DFT results

Task: estimate the r²SCAN+rVV10 result for Rh2SbTe6 (space group R-3).
Answer: formation energy from the elements -0.35 eV atom⁻¹

Task: estimate the r²SCAN+rVV10 result for AlC (space group P42/mnm).
Answer: formation energy from the elements 0.13 eV atom⁻¹

Task: estimate the r2SCAN result for MnZrLuB6 (space group Pbam).
Answer: formation energy from the elements -0.81 eV atom⁻¹

Q: What does r2SCAN give for In2Li3Se4F (space group R-3m)?
A: The formation energy from the elements is -1.32 eV atom⁻¹.

Task: estimate the r²SCAN+rVV10 result for Al4Ge3SiSe4 (space group Pm).
Answer: formation energy from the elements -0.57 eV atom⁻¹

Experiment gives CdS (P63mc) a formation enthalpy of -34 kcal/mol.
Q: What does r2SCAN give for NaCl-type cadmium sulphide?
A: The formation energy from the elements is -0.73 eV atom⁻¹.

Task: estimate the r²SCAN+rVV10 result for TlGaSe2 (thallium gallium diselenide) (space group P41212).
Answer: formation energy from the elements -0.67 eV atom⁻¹

Q: What does r2SCAN give for Cu2Ba3O5 (space group P-1)?
A: The formation energy from the elements is -1.97 eV atom⁻¹.

Task: estimate the r2SCAN result for NbCo2Si (space group Fm-3m).
Answer: formation energy from the elements -0.36 eV atom⁻¹

Task: estimate the r²SCAN+rVV10 result for ZnCdNi (space group Imma).
Answer: formation energy from the elements -0.12 eV atom⁻¹

Task: estimate the r2SCAN result for InCu3O6 (space group P-3m1).
Answer: formation energy from the elements -0.83 eV atom⁻¹

Q: What does r2SCAN give for Zn3CuMg (space group R3m)?
A: The formation energy from the elements is -0.12 eV atom⁻¹.

Task: estimate the r2SCAN result for CoY4Si2 (space group P-6).
Answer: formation energy from the elements -0.59 eV atom⁻¹

Task: estimate the r2SCAN result for RuTiTeO7 (space group P21/c).
Answer: formation energy from the elements -1.73 eV atom⁻¹

Task: estimate the r²SCAN+rVV10 result for SiSe (silicon monoselenide) (space group P21/c).
Answer: formation energy from the elements -0.33 eV atom⁻¹

Q: What does r2SCAN give for Ca3RuInP4 (space group Cc)?
A: The formation energy from the elements is -0.89 eV atom⁻¹.

Q: What does r²SCAN+rVV10 give for VSnPt2Se6 (space group P-1)?
A: The formation energy from the elements is -0.47 eV atom⁻¹.

Q: What does r2SCAN give for SnZnAu3Fe3Mo (space group P4/nmm)?
A: The formation energy from the elements is 0.05 eV atom⁻¹.

Task: estimate the r2SCAN result for In3Sr2N2 (space group Cmcm).
Answer: formation energy from the elements -0.53 eV atom⁻¹

Task: estimate the r2SCAN result for CuV (space group P4/nmm).
Answer: formation energy from the elements 0.03 eV atom⁻¹

Q: What does r2SCAN give for MnTi6As (space group Pm-3)?
A: The formation energy from the elements is -0.31 eV atom⁻¹.

Task: estimate the r2SCAN result for Al2Ge3N4 (space group R-3m).
Answer: formation energy from the elements -0.49 eV atom⁻¹

Task: estimate the r2SCAN result for CuLaBaF7 (space group P1).
Answer: formation energy from the elements -3.58 eV atom⁻¹

Q: What does r2SCAN give for TiMnCaN3 (space group Cc)?
A: The formation energy from the elements is -1.18 eV atom⁻¹.